hexagonal CdSe, uniaxially strained by +1% along [0001] by PBE → a-axis length 4.375 Å, c-axis length 7.232 Å, mass per unit volume 5.303 g/cm3, mean NN distance 2.687 Å, d_min(Se–first shell) 2.687 Å, d_max from Se to its first coordination shell 2.699 Å; vs observed: unstrained CdSe (P63mc): a = 6.05 Å; unstrained CdSe (hexagonal, class 6mm, P63mc): density = 5.68 g/cm³
trigonal Na2Mn3SbO8 (P31c, No. 159) by PBE+U → a-axis length 6.247 Å, c-axis length 10.08 Å
rhombohedral Li4CaCdGe2 (R-3m, No. 166), +2% biaxial strain parallel to (0001) by PBE → a-axis length 4.724 Å, c-axis length 23.04 Å, mass per unit volume 3.642 g/cm3, mean NN distance 2.767 Å, d_min(Li–first shell) 2.647 Å, d_max from Li to its first coordination shell 3.311 Å
SnGeSSe (Pmc21), -1% biaxial strain in the (001) plane by rev-vdW-DF2 → a-axis length 3.875 Å, unit-cell parameter b 4.449 Å, c-axis length 11.04 Å, mass per unit volume 5.274 g/cm3, mean NN distance 2.571 Å, d_min(Ge–first shell) 2.499 Å